When a surface Hf atom (bonded to 4 O and 2 F; 1.1 Å below the surface's top heavy atom; one of 4 alike) of fluorinated m-HfO2(001) with 7.6 bridging F/nm² is calculated with HSE06 ΔSCF on r2SCAN+rVV10 geometries (remark: its lab check passed, but had no case like this; one of several forms of this termination; the surface is metastable, as it has a lower form; its calibration, in a metal, may not carry over; less sure for a transition metal in a compound), the Hf 4f7/2 photoelectron peak position on a vacuum-referenced binding-energy scale calibrated with one experimental line is 22.77 eV.

When the reaction Zr-O + H2O → Zr-OH + H-O of one molecule with one Zr-O bond in vitreous ZrSiO4 (for one 2.09 Å Zr–O bond chosen for its low-energy transition state, attacked Zr coordinated by 5 O, leaving O by 3 Zr, Zr–O–Zr angles 98° and 149° to that bond) is calculated with r2SCAN+rVV10 (remark: this method missed its lab check on reaction energies; a learned potential made the glass; other bonds change too; the search is unsure in glasses with a metal; the attacked bond doesn't fully break), the net reaction energy E_rxn (reference: molecule in vacuum and empty glass matrix, negative values favorable) is -1.35 eV.

We ran r2SCAN+rVV10 on MeOH adsorbed on dried amorphous SiO2, with strained, exposed Si and 1.4 free OH per nm² (molecularly adsorbed at 0.69 per nm²) (remark: one small patch, and a learned potential made the glass; the surface is metastable, as it has a lower form) and found that its E_def(surface) is 0.80 eV, its deformation energy of the adsorbate is 0.08 eV, its interaction energy between the deformed adsorbate and the deformed surface is -2.20 eV, its E_ads,nl (nonlocal dispersion part of the adsorption energy) is -0.17 eV, its change in zero-point energy upon adsorption is 0.10 eV and its harmonic wavenumber of the highest-frequency adsorbate mode is 3664 cm^-1.

We ran DFT-HSE06 on B at an interstitial site (B(i)) in indium gallium zinc oxide (space group P2/m, No. 10) (cation-ordered cell, lowest-energy image of the migration path) (remark: a rival form or path lies close; not checked against measurements) and found that its relaxation volume in charge state +3 with the Fermi level at the valence band maximum is 20.3 Å^3 and its relaxation volume at charge +3, Fermi level at the bottom of the conduction band is 31.4 Å^3.

When regular indium-oxygen bond near the interface of amorphous Al2O3 on amorphous InGaZnO4 (2.0 Å into the amorphous InGaZnO4 from interface 1, total charge 0, reaction: among the atoms of In-O + HF, a step that breaks In-O, In-O, In-O, In-O, Zn-O, O-Al and O-H and forms In-O, In-O, In-F, In-O, O-Al, O-Al and O-H) is calculated with RPBE (remark: one path at one site in one model; not checked against measurements), the energy change of the reaction (products minus reactants) is -0.29 eV.

When Cu(111) with adsorbed cyclo-CH2CH2CH2CH2CH2CH2CH2CH2 is calculated with r2SCAN+rVV10//rev-vdW-DF2 (remark: the same calculation in rev-vdW-DF2 missed its lab check on binding energies), the harmonic free energy of adsorption at 10 Pa and 200 °C is 0.40 eV, the harmonic free energy of adsorption at 10 Pa and 300 °C is 0.64 eV and the harmonic free energy of adsorption at 10 Pa and 400 °C is 0.88 eV.

We ran DFT-HSE06 on substitutional Cr on the Ga site (Cr(Ga)) in beta-gallia (charge 0, spin 3/2, on the Ga site with 6 O at a mean 2.00 Å, about Cs symmetry, nucleus: Ga with 4 O at 1.83 to 1.86 Å, 3.3 Å from the atom with the most spin) and found that its CQ(⁶⁹Ga) is 15.3 MHz, its asymmetry parameter of the electric-field-gradient (EFG) tensor is 0.76, its ∫(ρ↑ − ρ↓) dV over the atom's Voronoi cell is 0.003 electrons, its s-orbital spin population in the atom's PAW sphere is 0.001 electrons and its p-orbital spin population in the atom's PAW sphere is 0.002 electrons.

We ran DFT-HSE06 on a Sn–vacancy defect pair (Sn(Si)–V(Si)) in elemental silicon (charge +1, spin 1/2, about C2h symmetry, nucleus: Si with 3 Si at 2.34 to 2.39 Å and 1 Sn at 2.89 Å, 3.86 Å from the atom with the most spin, mean of 4 alike) (remark: sensitive to the k-mesh) and found that its ∫(ρ↑ − ρ↓) dV over the atom's Voronoi cell is 0.053 electrons, its s-orbital spin population in the atom's PAW sphere is 0.004 electrons and its p-orbital spin population in the atom's PAW sphere is 0.019 electrons.

We ran rev-vdW-DF2 on the dissociation of adsorbed MoOCl into adsorbed MoO and Cl on Mo(110) (remark: this method missed its lab check) and found that its activation energy (Ea) relative to the adsorbed reactant state is 0.39 eV.

When the ZrSi2(021) slab with one O atom substituted at the Zr site 4.6 Å below its Si-terminated surface (axes c < a < b, O relaxes off the site) is calculated with r2SCAN+rVV10 on rescaled rev-vdW-DF2 geometries (remark: the same calculation in rev-vdW-DF2 missed its lab check on pure metals), the O-for-Zr substitutional energy with μ(O) = E(H2O, gas) − E(H2, gas) and μ(Zr) = E(solid Zr) per atom is 4.43 eV.

When an In atom (neighbours O at 2.12, 2.13, 2.13, 2.17 and 2.21 Å; nearest metal In at 3.07 Å; 3.92 Å from the defect) at an O vacancy (charge +1; the missing O was bonded to 1 In and 3 Zn; nearest metals Zn at 1.7 Å, Zn at 2.3 Å, Zn at 2.4 Å, In at 2.6 Å and Zn at 3.3 Å) in amorphous In-Zn-O with In:Zn = 1:5 is calculated with HSE06 on r2SCAN geometries (remark: not checked against measurements; a learned potential made the glass; this method's Ga and In couplings were 30 to 70% too small in two measured radicals; the isotropic part lacks core polarization; this form is never the stable one in HSE06), the A_iso(¹¹⁵In) is 37.2 MHz, the principal ¹¹⁵In hyperfine coupling constant of least magnitude is 34.4 MHz, the ¹¹⁵In HFCC (intermediate-magnitude principal component) is 35.0 MHz and the principal ¹¹⁵In hyperfine coupling constant of greatest magnitude is 42.2 MHz.

We ran optB88-vdW//PBE0-D3(BJ) on the gas-phase reaction Ru(C2H5)Cp(CO)2 → RuHCp(CO)2 + C2H4 (remark: not checked against measurements) and found that its enthalpy change for the reaction at 298 K is 65.0 kJ/mol.

We ran DFT-HSE06 on Ag on Si's site in 4H-SiC (space group P63mc) (on the 2b site with 4 C neighbours at a mean 1.89 Å) (remark: less sure for a partly filled d or f shell; the host's gap may be too narrow) and found that its trap level Et − Ev (-2/-3) is 2.48 eV and its trap depth Ec − Et (-2/-3) is 0.66 eV.

When randomly placed P atoms on Si sites in CoSi (space group P213) (3.1 per 100 lattice sites, or 6% of the Si sites) is calculated with DFT-PBEsol, the density of states at the Fermi level is 0.17 states/(eV atom).

We ran r2SCAN with HSE06 band edges on substitutional Sb on the Al site (Sb(Al)) in GaAl7N8 (space group Cm, No. 8) (ordered-alloy cell, site 4b, N coordination number 4, mean interatomic distance to these N atoms 1.89 Å) (remark: a charge may not be stable; the host's gap may be too narrow) and found that its acceptor ionization energy (0/-1) is 4.77 eV, its trap depth Ec − Et (0/-1) is 0.46 eV, its trap level Et − Ev (-1/-2) is 4.91 eV and its trap depth Ec − Et (-1/-2) is 0.32 eV.

We ran r2SCAN+rVV10 on cation-codoped polar orthorhombic ZrO2 containing In (6.25% of cation sites) and Nb (6.25% of cation sites) (zero stress, one Zr28In2Nb2O64 special quasirandom structure (SQS)) and found that its effective coordination number around In is 6.5, its mean bond distance of In to its bonded neighbours is 2.195 Å, its effective coordination number around Zr is 6.7, its mean bond distance of Zr to its bonded neighbours is 2.145 Å, its effective coordination number around Nb is 6.4 and its mean bond distance of Nb to its bonded neighbours is 2.043 Å.